{"compound": "ZnBaOS", "space_group": "P6_3mc", "observed": "ZnBaOS (orthorhombic): band gap 3.9 eV", "method": "hybrid DFT (HSE06)", "calculated E_gap [eV]": 3.6}
{"compound": "ZrMoAl intermetallic", "space_group": "Amm2", "method": "DFT (r2SCAN)", "surface energy γ of the lowest-energy face in its most stable termination [J m⁻²]": 1.65}
{"compound": "MgInAlO4 (magnesium indium aluminum oxide)", "space_group": "Cmcm", "system": "(112)-oriented surface", "method": "DFT (r2SCAN)", "VBM depth below vacuum [eV]": 6.1}
{"compound": "CaAl2O4", "space_group": "P21", "system": "(10-1) surface, atoms: as cut, against: SiC", "method": "HSE06, as a correction to r2SCAN", "E_vac − E_VBM (HSE06) [eV]": 5.82, "EA (HSE06) [eV]": -0.19}
{"compound": "K2Cu2SnTe4", "space_group": "Fmm2", "system": "neutral Te vacancy", "method": "r2SCAN+rVV10", "change in total supercell magnetisation on introducing a vacancy [Bohr magnetons]": 0.00}
{"compound": "Cu4TeS3", "space_group": "P3m1", "method": "DFT (r2SCAN)", "magnetization M [μB/atom]": 0.0}
{"compound": "CaMg2Pt", "space_group": "Cmcm", "system": "(130) surface", "method": "DFT (r2SCAN)", "surface formation energy [J m⁻²]": 0.8}
{"compound": "KCuTe (potassium copper telluride)", "space_group": "P6_3/mmc", "method": "r2SCAN+rVV10", "E_form [eV per atom]": -0.7}